Calculated properties

- (100)-oriented Nb5Te4 surface [I4/m]: GGA-PBEsol work function 4.05 eV